compound & system & theory & remark & result \\
\hline
gaseous FeF(CO)2 & name: dicarbonylfluoroiron & binary-encounter-Bethe (BEB) theory on G0W0 levels//ωB97X-D3(BJ) & not checked against measurements; a ground state's spin is unsure & total electron ionization cross section at 50 eV 9.40 Å²; total electron ionization cross section at 70 eV 10.7 Å²; total electron ionization cross section at 100 eV 11.2 Å²; total electron ionization cross section at 200 eV 10.0 Å²; total electron ionization cross section at 500 eV 6.61 Å²; total electron ionization cross section at 1000 eV 4.21 Å² \\
anatase TiO$_{2}$ (I41/amd) doped with Cl on 3.12% of the O sites (1.8×10²¹ cm⁻³) & neutral-dopant supercell, cell held at the pristine r2SCAN lattice, mirror-only site symmetry, spin-orbit coupling omitted & LAK on r²SCAN geometries & the same calculation in HSE06 missed its lab check & m*$_{opt}$ (electrons) 1.39 m_0; bare plasma frequency ω$_{p}$ 1.35 eV \\
Y-doped monoclinic ZrO$_{2}$ (P21/c) with Y on 12.5% of cation sites and charge-compensating vacancies on 3.12% of O sites & on a (001) polar-phase template at 0% epitaxial strain, in its own energetically favored orientation, one Zr$_{28}$Y$_{4}$O$_{62}$ quasirandom configuration & r²SCAN+rVV10 & - & mean Bader net atomic charge on yttrium 2.24 e; mean Bader net atomic charge on zirconium 2.67 e; mean Bader net atomic charge on oxygen -1.35 e \\
antiparallel bilayer of CdI2-type ZnBr2 on SnSe2 in AbC CbA stacking & stacking order: bottom → top, anions: uppercase, in-plane lattices: strained to match & optB86b-vdW & not checked against measurements & dipole potential step (upper vacuum relative to lower vacuum) 61.6 mV \\
amorphous 5:1:6 indium-gallium-zinc oxide & O atom (bonded to 1 In and 3 Zn; 3.82 Å from the defect) at an O vacancy holding one H (charge -1; as H on metal; the missing O was bonded to 2 In and 2 Zn; nearest metals Zn at 1.8 Å, In at 1.9 Å, In at 1.9 Å, Zn at 2.5 Å and Zn at 3.1 Å) & r2SCAN & such values missed their lab check; a learned potential made the glass; the structure isn't a minimum in HSE06; metals trap two of the electrons, and in HSE06 such forms are almost never as stable as charge +1; the sign means little, as η is near 1 & nuclear quadrupole coupling constant C_Q of ¹⁷O -0.92 MHz; η$_{Q}$ 0.98 \\
amorphous In-Ga oxide (In:Ga = 1:2) & O atom (neighbours Ga at 1.94 Å (which has 5 O), In at 2.20 Å (6 O), In at 2.22 Å (5 O), In at 2.46 Å (5 O); 1.55 Å from the defect) at an O vacancy (charge 0; the missing O was bonded to 2 In and 1 Ga; nearest metals Ga at 1.6 Å, In at 1.7 Å, In at 2.7 Å, In at 2.9 Å and Ga at 3.4 Å), 1 eV broadening, energy scale calibrated to ZnO's measured peak & LAK with a full core hole on r²SCAN geometries & not checked against measurements; a learned potential made the glass & O K-edge XANES peak height (absolute cross section, peak 1 of 4) 0.63 Mb; X-ray absorption cross-section σ at the 2nd of 4 O K-edge peaks 0.79 Mb; oxygen K-edge X-ray absorption cross section at peak 3 of 4 0.62 Mb; oxygen K-edge X-ray absorption cross section at peak 4 of 4 0.47 Mb \\
a-GaZnO (Ga:Zn = 2:1) & Zn atom (bonded to 4 O; 2.52 Å from the defect) at interstitial H (charge -1; as a hydroxyl; nearest metals Ga at 2.5 Å, Zn at 2.5 Å, Zn at 2.5 Å, Zn at 2.6 Å and Ga at 2.7 Å) & LAK on r²SCAN geometries & such values missed their lab check; a learned potential made the glass; metals trap two of the electrons; includes a lasting rearrangement of the glass & C_Q(⁶⁷Zn) 22.8 MHz \\
perovskite CaTiO3 with 4 Na for Ca and 4 Nb for Ti in 8 formula units & one quasi-random cell, stress-free, space group P1, pseudocubic axes a ≤ b ≤ c & LDA & not checked against measurements & a-axis length 3.799 angstrom; length of lattice vector b 3.810 angstrom; unit-cell dimension c 3.817 angstrom; volume per formula unit 55.23 Å³ \\